formula, space group, case, theory, remark, Zr-91 spin-dipolar hyperfine constant A_dip (A∥ = A_iso + 2A_dip) [MHz]
monoclinic ZrO2, P21/c, "Cl on O's site next to Ge on Zr's site, charge 0, spin 1/2, on the O site with 3 Zr at a mean 2.09 Å, about C1 symmetry, nucleus: Zr with 6 O at 2.05 to 2.24 Å and 1 Cl at 2.44 Å, 4.57 Å from the atom with the most spin", DD-PBE0 on HSE06 geometries, this charge is never the stable one; the isotropic part lacks core polarization, -2.11
ordered Hf0.5Zr0.5O2, Pc, "carbon–magnesium defect pair (CO–MgHf), polar orthorhombic phase, Hf and Zr in alternate (001) planes, charge -1, spin 1/2, on the O site with 2 Hf and 1 Zr at a mean 2.11 Å, about C1 symmetry, nucleus: Zr with 7 O at 2.02 to 2.28 Å and 1 C at 2.54 Å, 2.54 Å from the atom with the most spin", DD-PBE0 on HSE06 geometries, the isotropic part lacks core polarization, -1.36